Within r2SCAN+rVV10, the reaction Si-O + H2 → Si-H + H-O of one molecule with one Si-O bond in amorphous SiO2 (densified) (one representative site, d(Si–O) = 1.61 Å, ∠Si–O–Si = 142°, attacked Si bound to 4 O, leaving O to 2 Si) (remark: barely checked against measurements; the glass is a bond-switching model; probably about 0.2 eV too low, to judge by coupled cluster on molecules) is found to have a transition-state energy (relative to the free gas and the empty glass) of 2.78 eV and an activation barrier (from the molecule's lowest state beside the bond) of 2.74 eV.
Within r2SCAN+rVV10, a single Ir adatom on monolayer WSe2 under 3% of biaxial tension (remark: this method missed its lab check on barriers) is found to have a hopping diffusion barrier in the easiest direction of 1.277 eV.
A free-standing 1.06 nm diameter [001] nanowire of TiSi (Pnma) (30 atoms per repeat, as Ti15Si15) was studied in RPBE on rescaled r2SCAN geometries, where its density of states at the Fermi level equals 0.787 states/(eV atom).
Within r²SCAN, an O atom (of a hydroxyl; neighbours Ga at 2.04 Å (which has 5 O), In at 2.22 Å (6 O), In at 2.41 Å (6 O); H at 0.972 Å; 0.97 Å from the defect) at interstitial H (charge +1; as a hydroxyl; nearest metals Ga at 2.5 Å, In at 2.6 Å, In at 2.8 Å, In at 3.1 Å and In at 3.3 Å) in amorphous In-Ga-Zn oxide (In:Ga:Zn = 3:2:1) (remark: not checked against measurements; a learned potential made the glass; without the cell's charged background, about 0.2 eV higher per unit of positive charge; with the core hole its sign may differ) is found to have an initial-state O 1s binding-energy shift (relative to its element's mean in the defect-free film) of 1.14 eV and an initial-state O 1s binding-energy shift (relative to the same atom without the defect) of 1.62 eV.
Within r2SCAN+rVV10 on rev-vdW-DF2 geometries, an ordered monolayer of the thiol C4H10S (R-SH → RS* + ½ H2, R = butyl) on unfunctionalized RuAl(110) (areal density 5.32 nm⁻², 2-molecule supercell) (remark: not checked against measurements; r2SCAN+rVV10's magnetism here may be an artefact) is found to have a reaction energy per molecule (from the uncoated surface and the gas, negative if favourable) of -2.36 eV and a work function of the uncoated surface of 4.81 eV.
A Sn atom occupying an Y lattice site (Sn_Y) in cubic yttria (Y site with 6 O ligands, mean bond length 2.28 Å, net spin moment 1 μB when the charge is 0 and 0 μB when it is -1) was studied in r²SCAN (remark: one charge is never the lowest (negative U); the host also self-traps holes; such energies were too low in their lab check), where its vertical emission energy if radiative (hole capture at charge -1) equals 1.55 eV and its vertical photoionization energy (hole release from charge 0) equals 4.15 eV.
Within r2SCAN with a full core hole, an O atom (neighbours Ga at 1.85 Å (which has 4 O), In at 2.08 Å (6 O), In at 2.14 Å (5 O), In at 2.59 Å (5 O)) in a-In–Ga–Zn–O with cation ratio In:Ga:Zn = 3:1:1 (sample 8, generated by quenching, no defect introduced, smeared by 1 eV, energy axis anchored to the peak position measured for ZnO) (remark: not checked against measurements; a learned potential made the glass) is found to have a peak cross-section of the O K-edge absorption (1st of 2 peaks) of 1.18 Mb and a peak cross-section of the O K-edge absorption (2nd of 2 peaks) of 0.89 Mb.
Within harmonic transition-state theory on rev-vdW-DF2, the reaction Si2Cl6* → SiCl2SiCl3* + Cl* on Ni/Si-terminated NiSi(111) precovered with 1.9 (Cp) per nm² (1.54 nm² cell) (remark: this method missed its lab check on clean surfaces' barriers; may be too fast, as any rise to the separated fragments isn't counted) is found to have a log10 of the forward rate constant in s⁻¹ (200 °C) of 7.1, a log10 of the forward rate constant in s⁻¹ (300 °C) of 8.0, a log10 of the forward rate constant in s⁻¹ (400 °C) of 8.6 and a log10 of the reaction probability per collision from the gas (300 °C, if the layer doesn't block it) of -3.6.
Within GGA-PBEsol, a Zn interstitial (Zn_i) in α-gallium(III) oxide (in the q = +2 charge state) is found to have a distance from Zn to O (the 6 nearest O) of 2.05 Å, a stretching force constant between Zn and O (the 6 nearest O) of 4.1 eV/Å², a distance from Zn to Ga (the 2 nearest Ga) of 2.35 Å and a stretching force constant between Zn and Ga (the 2 nearest Ga) of 8.3 eV/Å².
Within PBE0-D3(BJ)//ωB97X-D3(BJ), GaFI2 + HI → GaI3 + HF (gas-phase protonolysis) is found to have a reaction enthalpy at 298 K of -49.7 kJ/mol.
Within LDA, NaCl-type AlN with 8.33% In and 8.33% Gd substitution on the cation sublattice (σ = 0, single SQS configuration, Al40In4Gd4N48) (remark: not checked against measurements) is found to have a lattice constant a of 4.178 Å.
Within r2SCAN-D4//ωB97X-D3(BJ), the gas-phase abstraction reaction of CoH(PF3)4 with CH3 to give Co(PF3)4 and CH4 (remark: the same calculation in ωB97M-V missed its lab check on transition metals' reaction enthalpies) is found to have a reaction enthalpy at 298 K of -122.1 kJ/mol.
Within DD-r2SCAN, the complex formed by a P atom occupying a Si lattice site and a N vacancy (P_Si–V_N) in β-silicon nitride (P6_3/m, hexagonal) (N site with 3 Si ligands, mean bond length 1.74 Å, net spin moment 0 μB when the charge is -2 and 1 μB when it is -3) (remark: a lower electronic state was found; it has rearranged away from the named sites; such barriers missed their lab check, and real ones can be far lower) is found to have a classical capture barrier from the configuration-coordinate curves (electron capture at charge -2) of 0.33 eV and a Marcus capture barrier (electron capture at charge -2) of 0.16 eV.
Within HSE06 on r2SCAN geometries, a Ga atom (bonded to 4 O at 1.82 to 1.90 Å) (the lower in coupling of 2 such) in amorphous In-Ga-Zn oxide (In:Ga:Zn = 2:1:3) (defect-free, quenched sample 7) (remark: such values missed their lab check; a learned potential made the glass) is found to have a quadrupole coupling C_Q of ⁷¹Ga of -15.0 MHz.
The recoil ejection of WH from the surface of initially bare W(110), then modified (added H: 28.3 per nm²) (kick along the outward normal to the group WH as a whole, which has 10 W-W and 4 W-H bonds to the surface and whose W lies 1.73 Å below the highest atom, 0.85 nm² cell at 0 K) was studied in r2SCAN molecular dynamics (remark: not checked against measurements), where its outward kinetic energy left to the WH4 once it has escaped (estimated after a recoil of 11.28 eV) equals 0.28 eV, its outward kinetic energy left to the WH5 once it has escaped (estimated after a recoil of 11.9 eV) equals 0.63 eV and its outward kinetic energy left to the WH3 once it has escaped (estimated after a recoil of 14.52 eV) equals 3.36 eV.
A Cd atom occupying a Si lattice site (Cd_Si) in 4H-silicon carbide (4H polytype, charge 0, spin 1, on the hexagonal site of Si, about Cs symmetry, nucleus: C with 4 Si at 1.88 to 1.89 Å, 2.89 Å from the atom with the most spin) was studied in HSE, where its isotropic ¹³C hyperfine coupling a equals 6.87 MHz, its axial ¹³C hyperfine coupling b (A∥ = a + 2b) equals 2.65 MHz, its net spin on the atom (in its Voronoi cell) equals 0.047 electrons, its net s spin on the atom (in its PAW sphere) equals 0.003 electrons and its net p spin on the atom (in its PAW sphere) equals 0.028 electrons.
Within rev-vdW-DF2, the reaction Mo((CH3)3CN)2(N(CH3)2)2* → Mo((CH3)3CN)2(CH3NCH2)(N(CH3)2)* + H* on Si-terminated Mo5Si3(110) (remark: this method puts whole depositions too far uphill) is found to have a reaction energy (each species adsorbed separately) of -0.07 eV.
Within DD-PBE0 on HSE06 geometries, Zr on In's site next to a vacancy of In in bixbyite In2O3 (Ia-3) (charge -1, spin 1/2, on the In site with 6 O at a mean 2.18 Å and the In site with 6 O at a mean 2.19 Å, about C1 symmetry, nucleus: O with 3 In at 2.16 to 2.30 Å, with the most spin) (remark: this charge is never the stable one) is found to have an isotropic ¹⁷O hyperfine coupling a of -42.8 MHz, an axial ¹⁷O hyperfine coupling b (A∥ = a + 2b) of -128 MHz, a quadrupole coupling eQVzz/h of ¹⁷O of -14.1 MHz and a net spin on the atom (in its Voronoi cell) of 0.883 electrons.
Within r2SCAN+rVV10, polar orthorhombic (Pca21) Hf0.25Zr0.75O2 with Ca on 6.25% of the cation sites and compensating vacancies on 3.12% of the O sites (unstressed, a single quasi-random Zr23Hf7Ca2O62 supercell, uniform P reversal in which polar and spacer layers trade places) (remark: this method missed its lab check; real films switch at far lower fields) is found to have an intrinsic coercive field from the path's steepest slope (forward) of 8.2 MV/cm and an intrinsic coercive field from the path's steepest slope (backward) of 2.8 MV/cm.
Within rev-vdW-DF2, the HI adsorbate on Ir(111) precovered with acetylacetonate (acac) at an areal density of 3.1 nm⁻² (1.61 nm² cell, acac: acetylacetonate) (remark: this method missed its lab check on clean surfaces; an adsorbed state may be short-lived; the layer has a lower arrangement that the search missed; the search may have missed a lower arrangement of the layer; the clean surface was searched harder than the layer; the clean surface's cell may differ in width; it binds differently on the clean surface) is found to have a change in adsorption energy from the clean surface (positive if weaker) of 0.47 eV.
Within HSE, a Hg atom occupying a Mg lattice site (Hg_Mg) in rocksalt magnesium oxide (total spin moment of 0 μB in the 0 charge state and 1 μB in the -1 charge state) is found to have a transition level above valence band (0/-1) of 5.65 eV and a transition level below conduction band (0/-1) of 0.89 eV.
He trapped at a vacancy of Si in Ti5Si3 (P63/mcm) (He next to 2 Ti, including the vacancy's formation, He taken from He gas, removed Si referred to the pure element) was studied in r²SCAN (remark: not checked against measurements), where its solution energy (without zero-point energy) equals 5.39 eV and its solution energy (with zero-point energy) equals 5.47 eV.
The complex formed by a substitutional Au dopant and a substitutional Sn dopant (Au_Si–Sn_Si) in diamond cubic silicon (Fd-3m, cubic) (charge +1, spin 1, about C3v symmetry, nucleus: Si with 4 Si at 2.35 to 2.36 Å, 7.72 Å from the atom with the most spin, mean of 6 alike) was studied in DD-PBE0 on HSE06 geometries (remark: the ground state is unsure), where its net spin on the atom (in its Voronoi cell) equals 0.014 electrons.
Within r²SCAN, H at the coincidence interface of Cu(111) with Mo(110) (one solute atom per 1.11 nm², matched at 10:8 surface cells, rotated by 5.3°, Mo strained by 0.3% and -1.7%) (remark: this method missed its lab check; an idealized interface, with no sites tried inside the Mo; the conductor would break within itself first) is found to have a Rice-Wang change in the work of separation per solute atom (negative if embrittling) (solute on the Mo fracture surface) of -0.78 eV and a change in the work of separation per area (solute on the Mo fracture surface) of -0.11 J/m².